Calculated properties

Ag2SSe (Cm, #8) was studied in r2SCAN, where its electrons per atom (filled shells, Ag 4d) equals 9.6, its band centre from the Fermi level (filled shells, Ag 4d) equals -4.21 eV, its electrons per atom (filled shells, Se 4p) equals 4.6, its band centre from the Fermi level (filled shells, Se 4p) equals -3.02 eV, its electrons per atom (filled shells, S 3p) equals 4.8 and its band centre from the Fermi level (filled shells, S 3p) equals -3.13 eV.
NiAgSn2 (P-3m1) was studied in r2SCAN, where its electrons per atom (filled shells, Sn 5p) equals 2.8 and its band centre from the Fermi level (filled shells, Sn 5p) equals -3.10 eV.
Bi3InSe6 (P21/m, #11) was studied in r2SCAN+rVV10, where its electrons per atom (filled shells, Bi 6s) equals 1.9, its band centre from the valence band top (filled shells, Bi 6s) equals -10.38 eV, its electrons per atom (filled shells, Bi 6p) equals 2.3, its electrons per atom (filled shells, In 5s) equals 1.0, its band centre from the valence band top (filled shells, In 5s) equals -6.15 eV and its electrons per atom (filled shells, In 5p) equals 1.6.
As6Ce2HfSr3 (C2/m, #12) was studied in r2SCAN+rVV10, where its electrons per atom (filled shells, As 4p) equals 4.1 and its band centre from the valence band top (filled shells, As 4p) equals -1.57 eV.
Within r2SCAN+rVV10, C6H6As2Cl4N2 (P-1, #2) is found to have an electrons per atom (filled shells, As 4p) of 2.0, a band centre from the valence band top (filled shells, As 4p) of -3.98 eV, an electrons per atom (filled shells, N 2p) of 3.8, a band centre from the valence band top (filled shells, N 2p) of -4.42 eV, an electrons per atom (filled shells, Cl 3p) of 5.3 and a band centre from the valence band top (filled shells, Cl 3p) of -2.53 eV.
C8H16Cl2N4O2 (P21, #4) was studied in r2SCAN+rVV10, where its electrons per atom (filled shells, N 2p) equals 3.0, its band centre from the valence band top (filled shells, N 2p) equals -5.92 eV, its electrons per atom (filled shells, Cl 3p) equals 5.7 and its band centre from the valence band top (filled shells, Cl 3p) equals -0.51 eV.
Al3PtRh2Zr3 (P-62m, #189) was studied in r2SCAN, where its electrons per atom (filled shells, Al 3p) equals 2.3 and its band centre from the Fermi level (filled shells, Al 3p) equals -3.05 eV.
Within r2SCAN, Mg2InAlF8 (C2/m) is found to have an electrons per atom (filled shells, F 2p) of 5.7 and a band centre from the valence band top (filled shells, F 2p) of -4.43 eV.
Within r2SCAN+rVV10, Ba3AsOCl (P21/m) is found to have an electrons per atom (filled shells, O 2p) of 5.3, a band centre from the valence band top (filled shells, O 2p) of -2.11 eV, an electrons per atom (filled shells, Cl 3p) of 5.7 and a band centre from the valence band top (filled shells, Cl 3p) of -4.52 eV.
Within r2SCAN+U, Na2Cu2Si4O11·2H2O (P-1, #2) is found to have an electrons per atom (filled shells, O 2p) of 5.2 and a band centre from the valence band top (filled shells, O 2p) of -3.27 eV.
Within r2SCAN+rVV10, C12H8N2O4Zn (Fdd2, #43) is found to have an electrons per atom (filled shells, C 2p) of 2.6, a band centre from the valence band top (filled shells, C 2p) of -5.08 eV, an electrons per atom (filled shells, O 2p) of 4.7 and a band centre from the valence band top (filled shells, O 2p) of -2.79 eV.
C18H20N2 (P21/c, #14) was studied in r2SCAN+rVV10, where its electrons per atom (filled shells, C 2p) equals 2.9, its band centre from the valence band top (filled shells, C 2p) equals -4.38 eV, its electrons per atom (filled shells, H 1s) equals 0.7, its band centre from the valence band top (filled shells, H 1s) equals -5.03 eV, its electrons per atom (filled shells, N 2p) equals 3.6 and its band centre from the valence band top (filled shells, N 2p) equals -2.57 eV.
Within r2SCAN, CoRuSc6 (I4/mmm, #139) is found to have an electrons per atom (filled shells, Sc 3d) of 1.8, a band centre from the Fermi level (filled shells, Sc 3d) of -1.27 eV, an electrons per atom (filled shells, Co 3d) of 7.9, a band centre from the Fermi level (filled shells, Co 3d) of -1.90 eV, an electrons per atom (filled shells, Ru 4d) of 7.6 and a band centre from the Fermi level (filled shells, Ru 4d) of -2.20 eV.
C36H30Br2MnO2P2 (P1, #1) was studied in r2SCAN+rVV10, where its electrons per atom (filled shells, Mn 3d) equals 5.2, its band centre from the valence band top (filled shells, Mn 3d) equals -1.43 eV, its electrons per atom (filled shells, H 1s) equals 0.7, its band centre from the valence band top (filled shells, H 1s) equals -6.13 eV, its electrons per atom (filled shells, C 2p) equals 2.9 and its band centre from the valence band top (filled shells, C 2p) equals -4.97 eV.
Within r2SCAN, Al5Co4Rh (P4/mmm, #123) is found to have an electrons per atom (filled shells, Co 3d) of 8.1, a band centre from the Fermi level (filled shells, Co 3d) of -1.89 eV, an electrons per atom (filled shells, Rh 4d) of 8.5, a band centre from the Fermi level (filled shells, Rh 4d) of -3.38 eV, an electrons per atom (filled shells, Al 3p) of 2.3 and a band centre from the Fermi level (filled shells, Al 3p) of -4.37 eV.
Within r2SCAN, Mo14NbW (P4/mmm, #123) is found to have an electrons per atom (filled shells, Nb 4d) of 4.1, a band centre from the Fermi level (filled shells, Nb 4d) of -2.68 eV, an electrons per atom (filled shells, W 5d) of 4.8, a band centre from the Fermi level (filled shells, W 5d) of -3.01 eV, an electrons per atom (filled shells, Mo 4d) of 5.2 and a band centre from the Fermi level (filled shells, Mo 4d) of -2.89 eV.
Within r2SCAN, Hf3Ir12Sc (P4/mmm, #123) is found to have an electrons per atom (filled shells, Sc 3d) of 2.0, a band centre from the Fermi level (filled shells, Sc 3d) of -2.63 eV, an electrons per atom (filled shells, Hf 5d) of 3.1, a band centre from the Fermi level (filled shells, Hf 5d) of -3.33 eV, an electrons per atom (filled shells, Ir 5d) of 7.9 and a band centre from the Fermi level (filled shells, Ir 5d) of -3.01 eV.
Within r2SCAN, Co2Ga4Zr3 (C2/m, #12) is found to have an electrons per atom (filled shells, Zr 4d) of 3.1, a band centre from the Fermi level (filled shells, Zr 4d) of -1.94 eV, an electrons per atom (filled shells, Co 3d) of 7.8, a band centre from the Fermi level (filled shells, Co 3d) of -2.18 eV, an electrons per atom (filled shells, Ga 4s) of 1.1 and a band centre from the Fermi level (filled shells, Ga 4s) of -6.86 eV.
CrLiO14P4V (P1, #1) was studied in r2SCAN+U, where its electrons per atom (filled shells, Cr 3d) equals 4.0, its band centre from the valence band top (filled shells, Cr 3d) equals -2.22 eV, its electrons per atom (filled shells, V 3d) equals 2.9, its band centre from the valence band top (filled shells, V 3d) equals -3.78 eV, its electrons per atom (filled shells, P 3p) equals 1.1 and its band centre from the valence band top (filled shells, P 3p) equals -6.27 eV.
Within r2SCAN, AsRh6Zn5 (Immm, #71) is found to have an electrons per atom (filled shells, Rh 4d) of 8.6, a band centre from the Fermi level (filled shells, Rh 4d) of -2.38 eV, an electrons per atom (filled shells, Zn 3d) of 10, a band centre from the Fermi level (filled shells, Zn 3d) of -7.04 eV, an electrons per atom (filled shells, As 4s) of 1.5 and a band centre from the Fermi level (filled shells, As 4s) of -12.71 eV.
Y2Co3AlGe4 (P-4m2) was studied in r2SCAN, where its electrons per atom (filled shells, Y 4d) equals 2.2, its band centre from the Fermi level (filled shells, Y 4d) equals -2.82 eV, its electrons per atom (filled shells, Co 3d) equals 8.0, its band centre from the Fermi level (filled shells, Co 3d) equals -1.64 eV, its electrons per atom (filled shells, Al 3p) equals 2.2 and its band centre from the Fermi level (filled shells, Al 3p) equals -4.55 eV.
Within r2SCAN+rVV10, Bi2Ca6Rh (P-62m, #189) is found to have an electrons per atom (filled shells, Rh 4d) of 9.0, a band centre from the Fermi level (filled shells, Rh 4d) of -1.79 eV, an electrons per atom (filled shells, Bi 6s) of 1.9, a band centre from the Fermi level (filled shells, Bi 6s) of -11.01 eV, an electrons per atom (filled shells, Bi 6p) of 4.9 and a band centre from the Fermi level (filled shells, Bi 6p) of -2.48 eV.
Within r2SCAN+rVV10, C10H14N2O2S (P-1, #2) is found to have an electrons per atom (filled shells, C 2p) of 2.9, a band centre from the valence band top (filled shells, C 2p) of -4.28 eV, an electrons per atom (filled shells, H 1s) of 0.6, a band centre from the valence band top (filled shells, H 1s) of -4.87 eV, an electrons per atom (filled shells, O 2p) of 4.8 and a band centre from the valence band top (filled shells, O 2p) of -3.51 eV.
Cs6HF5 (C2/m) was studied in r2SCAN+rVV10, where its electrons per atom (filled shells, Cs 5p) equals 5.9, its band centre from the valence band top (filled shells, Cs 5p) equals -7.80 eV, its electrons per atom (filled shells, H 1s) equals 1.6, its band centre from the valence band top (filled shells, H 1s) equals -0.04 eV, its electrons per atom (filled shells, F 2p) equals 5.8 and its band centre from the valence band top (filled shells, F 2p) equals -2.94 eV.